M05-2X predicts that Cd₅Mg₂Te₇ (space group R3m, #160) has a theoretical smallest direct gap of 4.120 eV.
r²SCAN predicts that YScSe2O6F2 (space group Pm) (-0.8% biaxial strain in the (010) plane) has a longest distance from Y to its first shell of neighbours of 2.344 Å and a strain normal to the (010) plane of 0.243 %.